formula, space group, system, functional, remark, electron affinity [eV], experiment
MnS6F2, C2/m, "freestanding sheet, N = 2 layers", HSE12s, not the ground state, 3.65, -
ordered In0.5Al0.5As0.5Sb0.5, Pmn21, "(100) surface plane, 19.5 Å thick", hybrid DFT (HSE06), -, 3.73, -
ZnCaBaP2, Cmc21, "(100) surface plane, 4.2 Å thick", optPBE-vdW, -, 2.11, -
LaH2I, R-3m, "freestanding sheet, N = 2 layers", r²SCAN+D3(BJ), -, 3.74, -
MgBaS2, -, "(001)-oriented film, thickness: approx. 9 Å, indexing: ordered cell, substitution: Ca for outermost Ba", HISS, -, 2.32, -
LaRbSe2, R-3m, "(11-20) surface plane, 13.2 Å thick", r²SCAN+D3(BJ), -, 2.06, -
rock-salt KBr, Fm-3m, "(001) surface, 19.7 Å film", hybrid DFT (HSE06), -, 1.30, KBr (Fm-3m): electron affinity = 0.8 eV
Hg3ZnSe4, I-42m, "(100) surface, 6.0 Å film", DFT (r2SCAN), -, 4.68, -
AuLaSrSTe2, Cmcm, "(010) surface plane, 14.4 Å thick", DFT (r2SCAN), -, 2.79, -
Fr2Se, -, "(110)-oriented film, thickness: approx. 15 Å", DFT (r2SCAN), -, 1.57, -
Mo3Nb2S7Se3, Cm, "freestanding sheet, 1-layer", r²SCAN+D3(BJ), doubtful, 5.86, -
NbRhO4, I41md, "(110) surface plane, 11.9 Å thick", mBEEF, -, 5.94, -
Al2NP, Pmc21, "(110) surface plane, 9.0 Å thick", HISS, -, 3.03, -
Be3N2, -, "(10-10)-oriented film, thickness ~7 Å, Mg replacing the outermost Be atoms", hybrid DFT (HSE06), -, 1.89, -
U2SbN2, I4/mmm, "(101) surface plane, 7.3 Å thick", hybrid DFT (HSE06), doubtful, 2.27, -
ordered Hf0.75Ti0.25S1.5Se0.5, Cm, "freestanding sheet, 1-layer", SCAN+rVV10, -, 5.47, -
Sc2Te3, P21/m, "(010) surface, 8.1 Å film", HSE12s, -, 4.19, -
LaHS2, P21/m, "(110) surface, 10.1 Å film", optB88-vdW, -, 1.73, -
Ga2MnO4, C2/m, "(010) surface plane, 7.5 Å thick", BEEF-vdW, not the ground state, 4.24, -
ordered Mg0.5Cd0.5S, Pmmn, "(010) surface plane, 15.9 Å thick", MS2, -, 3.74, -
YHSe2, -, "neutral selenium vacancy (VSe) (3-fold site) in a sheet, 32-atom host supercell", DFT (PBEsol), doubtful, 4.39, -
ScSiSe3, R-3, "sheet, 2 layers", HSE12, -, 4.51, -
CrSrBaO4, P21/m, "(010) surface plane, 11.5 Å thick", hybrid DFT (HSE06), -, 1.71, -
Bi2Co2TaSc, Pmn21, "(110) surface plane, 7.7 Å thick", SG4, -, 3.61, -
InCd2CuS4, I-42m, "(100) surface plane, 8.5 Å thick", DFT (r2SCAN), -, 3.92, -
perovskite CoNaF3, -, "(100) surface plane, 5.6 Å thick", PBEsol+U, not the ground state, 3.18, -
In2GeTe, I-42d, "(110) surface plane, 4.5 Å thick", DFT-LDA, -, 3.85, -
Fr2TlAlF6, Fm-3m, "(110) surface, 6.4 Å film", r²SCAN+D3(BJ), -, 1.42, -
ordered Mg0.5Zn0.5Te, Pna21, "(010) surface plane, 8.9 Å thick", hybrid DFT (HSE06), -, 2.93, -
Si, C2/m, "(010) surface, 7.7 Å film, hydrogen-capped", hybrid DFT (HSE06), -, 2.91, -
B2PSb, R3m, "(11-20) surface plane, 8.6 Å thick", vdW-DF-cx, -, 4.72, -
MgCuP, F-43m, "(110) surface, 10.2 Å film", optB88-vdW, -, 3.48, -